First-principles data

At the PBE0-D3(BJ)//ωB97X-D3(BJ) level, the gas-phase ion-pair formation e⁻ + SiF3(OMe) → SiF2(OMe)⁺ + F⁻ + e⁻ (remark: not checked against measurements) shows a thermochemical reaction threshold ΔE(0 K) of 11.52 eV.